Within LDA, DyOF in R-3m is found to have a magnetization M of 1.67 Bohr magnetons per atom.
Within rev-vdW-DF2, Co2Ga2S5 in P63/mmc (on the lattice of Fe2Ga2S5) is found to have a magnetization M of 0.16 Bohr magnetons per atom.